- Ag6Pt5 in C2/m: r2SCAN meta-GGA resistivity times mean free path along worst axis 19.6 ×10⁻¹⁶ Ω m²
- Au4Ca2Si3Zn in P-4m2: r2SCAN meta-GGA resistivity times mean free path along worst axis 17.0 ×10⁻¹⁶ Ω m²
- CuLa2Ni3P4 in P-4m2: r2SCAN meta-GGA resistivity times mean free path along worst axis 38.1 ×10⁻¹⁶ Ω m²
- GeNbNi in I4/mmm: r2SCAN meta-GGA resistivity times mean free path along worst axis 33.1 ×10⁻¹⁶ Ω m²
- C3Sc4Sn3Ti2 in C2/c: r2SCAN meta-GGA resistivity times mean free path along worst axis 85.0 ×10⁻¹⁶ Ω m²
- C5OSc12 in C2/m: r2SCAN meta-GGA resistivity times mean free path along worst axis 165 ×10⁻¹⁶ Ω m², spin polarisation of current 8 %
- BaPdZn2Ga in Imm2: r2SCAN meta-GGA resistivity times mean free path along worst axis 23.1 ×10⁻¹⁶ Ω m²
- Au2TiSn in P4/mmm: r2SCAN meta-GGA resistivity times mean free path along worst axis 37.1 ×10⁻¹⁶ Ω m²
- Co4Sc3Zr in P4/mmm: r2SCAN meta-GGA resistivity times mean free path along worst axis 14.2 ×10⁻¹⁶ Ω m², spin polarisation of current 50 %
- Ta3W2Mo in P4/mmm: r2SCAN meta-GGA resistivity times mean free path along worst axis 9.69 ×10⁻¹⁶ Ω m²
- In3Mg3Ni2Pd in P-62m: r2SCAN meta-GGA resistivity times mean free path along worst axis 15.3 ×10⁻¹⁶ Ω m²
- RhSb2Sr3 in Pnma: r2SCAN+rVV10 resistivity times mean free path along worst axis 524 ×10⁻¹⁶ Ω m²
- Al11Co4 in P-1: r2SCAN meta-GGA resistivity times mean free path along worst axis 34.3 ×10⁻¹⁶ Ω m²
- FeRh5Sc6 in Immm: r2SCAN meta-GGA resistivity times mean free path along worst axis 25.9 ×10⁻¹⁶ Ω m²
- GaIr5Ti6 in C2/m: r2SCAN meta-GGA resistivity times mean free path along worst axis 91.5 ×10⁻¹⁶ Ω m²
- LaScSi in P4/nmm: r2SCAN meta-GGA resistivity times mean free path along worst axis 31.5 ×10⁻¹⁶ Ω m², spin polarisation of current 23 %
- Mg2PtSnSr in I4mm: r2SCAN meta-GGA resistivity times mean free path along worst axis 20.4 ×10⁻¹⁶ Ω m²
- C2CoNp in Amm2: r2SCAN meta-GGA resistivity times mean free path along worst axis 94.2 ×10⁻¹⁶ Ω m²
- ZrNb4 in C2/m: r2SCAN meta-GGA resistivity times mean free path along worst axis 6.82 ×10⁻¹⁶ Ω m²
- EuHg5 in Cmmm: r2SCAN meta-GGA resistivity times mean free path along worst axis 19.5 ×10⁻¹⁶ Ω m²
- S2Sc4Sn in Cmcm: r2SCAN meta-GGA resistivity times mean free path along worst axis 35.5 ×10⁻¹⁶ Ω m²
- Nb5PdTi6 in Immm: r2SCAN meta-GGA resistivity times mean free path along worst axis 13.5 ×10⁻¹⁶ Ω m²
- FeCu3Al4 in P4/mmm: r2SCAN meta-GGA resistivity times mean free path along worst axis 51.1 ×10⁻¹⁶ Ω m²
- AgSr2Zn2 in C2/m: r2SCAN meta-GGA resistivity times mean free path along worst axis 37.4 ×10⁻¹⁶ Ω m²
- Ca6Pd5Sn in Immm: r2SCAN meta-GGA resistivity times mean free path along worst axis 24.6 ×10⁻¹⁶ Ω m²
- B2Fe6P in Immm: r2SCAN meta-GGA resistivity times mean free path along worst axis 16.3 ×10⁻¹⁶ Ω m², spin polarisation of current 72 %
- MgMnO6Pt in P-31c: r2SCAN meta-GGA resistivity times mean free path along worst axis 42.6 ×10⁻¹⁶ Ω m², spin polarisation of current 100 %
- AuGa3Mg in P2_1/m: r2SCAN meta-GGA resistivity times mean free path along worst axis 22.3 ×10⁻¹⁶ Ω m²
- LaMgNiGa2 in Imm2: r2SCAN meta-GGA resistivity times mean free path along worst axis 15.9 ×10⁻¹⁶ Ω m²
- Fe7Mo6 in R-3m: r2SCAN meta-GGA resistivity times mean free path along worst axis 25.0 ×10⁻¹⁶ Ω m²
- AgPSe3 in P21/c: r2SCAN+rVV10 resistivity times mean free path along worst axis 466 ×10⁻¹⁶ Ω m²
- ZnAuTe2 in I-42d: r2SCAN+rVV10 resistivity times mean free path along worst axis 20.4 ×10⁻¹⁶ Ω m²